Mg₂Cd₂Se₃Te [Cm], neutral v_Cd center (next to 2 Se and 2 Te), 32-atom cell; HISS+SOC; calculated maximum gap around the Fermi energy: 2.119 eV; calculated E_LUMO − E_HOMO: 2.119 eV
CaMg₂S₃ [Immm]; r2SCAN; unit-cell parameter a: 3.779 Å; b: 5.443 Å; unit-cell parameter c: 11.37 Å
H₂Cd₂O₃, neutral v_O center (6-fold site) in a sheet, 28-atom cell; HSE06; calculated maximum gap around the Fermi energy: 1.023 eV; calculated E_LUMO − E_HOMO: 1.023 eV
SrPO₃F [P2₁/c]; HSE06; calculated maximum gap around the Fermi energy: 7.329 eV; calculated E_LUMO − E_HOMO: 7.329 eV
RuRhAl₁₂ [Amm2], neutral Rhᵢ center, 28-atom cell; HSE06; DOS within ~0.4 eV of EF: 0.262 states/eV per atom
V₂W₃N₅ [P6̄m2], neutral vanadium on the tungsten site (site 2 of 2), 40-atom cell; WC; DOS within ~0.4 eV of EF: 0.417 states/eV per atom
ThNiSi [I41md]; r²SCAN+rVV10; DOS within ~0.2 eV of EF: 0.774 states/eV per atom
Ca₄IrO₆ [R3̄c], Cd_Ir center, 1 in 4; LDA; net magnetic moment of the simulation cell (spin only): 5 μB; maximum local spin moment: 0.899 μB
LaCu3P2 [C2/m]; PBEsol; DOS within ~0.4 eV of EF: 0.252 states/eV per atom; GH: 44.70 GPa; polycrystalline Young's modulus (Hill): 116.7 GPa; polycrystalline Poisson's ratio ν (Hill average): 0.306; longitudinal sound velocity vl (polycrystalline): 4.811 km/s; polycrystalline shear wave velocity: 2.545 km/s
Ta₂Nb₄Si₅ [C2/c], Hf_Ta center, 1 in 8; PET-OMAD-S (machine-learned potential); substitutional energy: -0.08 eV
MgBeSi₂P₄ [I4̄]; r2SCAN; bulk modulus B0: 89 GPa
RbLiH2Br4 [I222]; PBEsol; polycrystalline shear wave velocity: 1.304 km/s; Debye temperature derived from elastic moduli: 145.2 K
HfV₈Mo₃ [P3m1], neutral Va_Mo center (next to 4 Mo and 12 V), 36-atom cell; r²SCAN+SOC; DOS within ~0.4 eV of EF: 1.019 states/eV per atom
Ru₂B₃ [P6₃/mmc]; r2SCAN; DOS within ~0.4 eV of EF: 0.193 states/eV per atom
Rb2KMnF6 [I4/m], neutral F vacancy (4-fold site), 30-atom cell; HSE06 (remark: doubtful); calculated maximum gap around the Fermi energy: 2.193 eV
In₃Se₂S₂ [R3m], neutral v_In center (site 2 of 4), 28-atom cell, from the pure elements; PBEsol; ΔEf: 0.57 eV
Fr2NiH2F2 [Fmmm]; HSE06; atomic volume: 25.2 Å3/atom
BeAg₂SnS₄ [I4̄2m], (100) slab, 7.9 Å film; PBEsol; surface energy per unit area: 0.71 J m⁻²
PtPdSi [P4/nmm], In_Si center, 1 in 8; HSE06; DOS within ~0.4 eV of EF: 0.113 states/eV per atom
Sc₅Co₄Sn [P4/mmm]; HSE06 (remark: doubtful: it includes the strain energy of another functional's geometry); ΔHf: -0.45 eV/atom
YI3, La substituting for Y in a sheet, 1 in 8; HSE06; calculated maximum gap around the Fermi energy: 4.190 eV; calculated E_LUMO − E_HOMO: 4.190 eV
CaZnSn [Cmcm]; PBEsol; DOS within ~0.4 eV of EF: 0.266 states/eV per atom
Y2Ni4ZnAs3 [P-4m2]; HISS; DOS within ~0.4 eV of EF: 0.331 states/eV per atom
ZnSnSb₂ [I4̄2d], vanadium on the tin site, 10% V; HSE06 (remark: doubtful: the k-mesh, or the interpolation on it, may be too coarse); net magnetic moment of the simulation cell (spin only): 3 μB
Y₂ScRh₃ [Cmmm], (100) slab, 9.4 Å film; r2SCAN (remark: doubtful); DOS within ~0.2 eV of EF: 0.591 states/eV per atom
CsRbH₂Cl₄ [I422], (100) slab, 7.2 Å film; HISS+SOC; CBM depth below vacuum: 1.33 eV
Zr3TaC2N2 [R-3m], (11-20) surface, 8.0 Å film; r²SCAN+SOC; electron work function: 2.92 eV
HfPt₂, film, in (101) orientation,, about 13 Å thick ({301} on the underlying tetragonal axes); optB86b-vdW; DOS within ~0.2 eV of EF: 0.461 states/eV per atom
Hf₅TaRu₆ [Immm], neutral v_Hf center (site 3 of 3), 24-atom cell, from the pure elements; optB88-vdW (remark: doubtful: it includes the strain energy of another functional's geometry); ΔEf: 3.01 eV
NbRh₈ [I4/mmm]; PBEsol (remark: without LO-TO splitting); maximum zone-center phonon frequency (no LO-TO splitting): 234 1/cm
Rb₂KCoH₆ [Fm3̄m], (110) slab, 11.7 Å film; BEEF-vdW; ionization potential: 2.95 eV
rocksalt InP [Fm3̄m], Hf_In center, 6.25% Hf; PBEsol; DOS within ~0.4 eV of EF: 0.449 states/eV per atom